Computed values

formula	case	functional	remark	stable charge with the Fermi level at the VBM of 4H-SiC [e]	stable charge with the Fermi level at the CBM of 4H-SiC [e]
C vacancy near the interface of a SiO2 layer on 4H-SiC(11-20)	5.3 Å inside the 4H-SiC as measured from interface 1, site with 4 bonds to Si	HISS	one site in one model; shallow levels aren't counted	2	-2